[DFT-HSE06] AlOCl [Pmmn]: net magnetic moment μ = 0.0 Bohr magnetons per atom